First-principles data

HfCuGa [P63/mmc] by r²SCAN → elastic shear modulus 81 GPa, Young's modulus 203 GPa
lead europium iodide (Pb₂EuI₆) [#162] by r2SCAN+rVV10 → elastic shear modulus 7 GPa, Young's modulus 18 GPa
strontium tin arsenide (Sr₅Sn₂As₆) [#55] by r2SCAN+rVV10 → elastic shear modulus 27 GPa, Young's modulus 67 GPa
TeSe₂ [#5] by r2SCAN+rVV10 → elastic shear modulus 13 GPa, Young's modulus 34 GPa
manganese aluminum chromium sulfide (Mn₂AlCr₃S₈) [#166] by r²SCAN → elastic shear modulus 38 GPa, Young's modulus 101 GPa
lithium yttrium silver antimonide (LiYAg₂Sb₂) [#164] by r²SCAN → elastic shear modulus 24 GPa, Young's modulus 64 GPa
magnesium vanadium oxide (Mg₄V₂O₉) [#165] by r2SCAN+U → elastic shear modulus 74 GPa, Young's modulus 194 GPa
titanium zinc boride (Ti₂ZnB₂) [#65] by r²SCAN → elastic shear modulus 153 GPa, Young's modulus 356 GPa
Mg2Ge3O8 [C2/m] by r²SCAN → elastic shear modulus 65 GPa, Young's modulus 171 GPa
potassium magnesium fluoride (K₄MgF₆) [#167] by r2SCAN+rVV10 → elastic shear modulus 23 GPa, Young's modulus 57 GPa
tantalum rhenium silicide (TaReSi) [#189] by r2SCAN+rVV10 → elastic shear modulus 129 GPa, Young's modulus 335 GPa
Cu₂Zn intermetallic [#164] by r²SCAN → elastic shear modulus 46 GPa, Young's modulus 124 GPa [experiment: Cu2Zn (phase not stated): Young's modulus 99.665 GPa (transverse vibrations)]
pyrochlore Sn₂Tm₂O₇ by r²SCAN → elastic shear modulus 107 GPa, Young's modulus 271 GPa
Bi2TiO5 [Cmc21] by r2SCAN+rVV10 → elastic shear modulus 42 GPa, Young's modulus 99 GPa
baddeleyite-type LuOF by r²SCAN → elastic shear modulus 62 GPa, Young's modulus 163 GPa
hafnium zirconium nitride (HfZr₂N₄) [#63] by r2SCAN+rVV10 → elastic shear modulus 123 GPa, Young's modulus 317 GPa
erbium nickel rhodium boride (ErNiRh₂B) [#123] by r²SCAN → elastic shear modulus 87 GPa, Young's modulus 226 GPa
Sc₅Pt₂ intermetallic [#15] by r²SCAN → elastic shear modulus 21 GPa, Young's modulus 58 GPa
vanadium gallium carbide (V₂GaC) [#194] by r²SCAN → elastic shear modulus 132 GPa, Young's modulus 321 GPa
Y₂InSn₃ intermetallic [#38] by r²SCAN → elastic shear modulus 37 GPa, Young's modulus 93 GPa
α-Mg₂SiO₄ by r2SCAN+U → elastic shear modulus 84 GPa, Young's modulus 208 GPa [experiment: shear modulus 81.6 GPa (300 K), Young's modulus 201 GPa (orthorhombic, 293 K, polycrystal average from single-crystal data)]
Cu₃As₂O₈ [#2] by r2SCAN+U → elastic shear modulus 42 GPa, Young's modulus 106 GPa
TlTcO3 [Pm-3m] by r²SCAN → elastic shear modulus 98 GPa, Young's modulus 253 GPa
ordered InTe₀.₇₅S₀.₂₅ [#186] by r2SCAN+rVV10 → elastic shear modulus 14 GPa, Young's modulus 35 GPa
silver arsenide (AgAs₃) [#166] by r2SCAN+rVV10 → elastic shear modulus 37 GPa, Young's modulus 98 GPa
indium niobium nitride (InNb₃N₄) [#221] by r²SCAN → elastic shear modulus 68 GPa, Young's modulus 188 GPa
ordered Cd₀.₇₅Zn₀.₂₅Se [#215] by r2SCAN+rVV10 → elastic shear modulus 17 GPa, Young's modulus 47 GPa
ordered Mg₀.₂₅Hg₀.₅Cd₀.₂₅Se [#121] by r2SCAN+rVV10 → elastic shear modulus 14 GPa, Young's modulus 38 GPa
erbium cobalt carbide (ErCoC) [#131] by GGA-PBEsol → elastic shear modulus 66 GPa, Young's modulus 173 GPa
CeAsO₄F [#62] by r2SCAN+rVV10 → elastic shear modulus 40 GPa, Young's modulus 105 GPa
lithium nickel manganese oxide (Li₅NiMn₂O₈) [#12] by r2SCAN+U → elastic shear modulus 87 GPa, Young's modulus 213 GPa
Li3CuO2F2 [Cmmm] by r2SCAN+U+rVV10 → elastic shear modulus 62 GPa, Young's modulus 151 GPa